{"compound": "Dy4Ni4BiSb3", "space_group": "P-43m", "method": "r²SCAN", "remark": "doubtful", "D(E) averaged from about 0.4 eV below to about 0.4 eV above EF [states/eV per atom]": 1.346}
{"compound": "Sr4GeTeI2", "space_group": "P2/m", "system": "under uniaxial strain of +3% in the [100] direction", "method": "PET-OMAD-S (machine-learned potential)", "remark": "without LO-TO splitting", "maximum zone-center phonon frequency (no LO-TO splitting) [cm^-1]": 158}
{"compound": "TaNi5", "space_group": "Cmmm", "system": "-2.25% biaxial strain in the (001) plane", "method": "PET-OMat-S (machine-learned potential)", "mean atomic volume [A^3/atom]": 11.6}
{"compound": "SrCaNCl", "space_group": "P-6m2", "method": "PBEsol", "formation energy per atom [eV per atom]": -1.58}
{"compound": "ordered Cs0.75Rb0.25CaAs0.5Sb0.5", "space_group": "I4mm", "method": "r2SCAN+SOC", "conduction-band effective mass [m₀]": 0.26}
{"compound": "SiC", "space_group": "Imm2", "system": "+0.8% biaxial strain in the (100) plane", "experiment": "unstrained SiC (3C, F-43m): smallest direct gap = 6.0 eV (298 K)", "method": "GW (G0W0@r2SCAN)", "calculated direct band gap [eV]": 2.531}
{"compound": "CoAu3", "space_group": "P4/mmm", "method": "MACE-MPA-0 (machine-learned potential)", "remark": "not the ground state", "B0 [GPa]": 144}
{"compound": "MoRu3Ge2", "space_group": "P4/mmm", "method": "SG4", "remark": "without LO-TO splitting", "maximum zone-center phonon frequency (no LO-TO splitting) [cm^-1]": 267}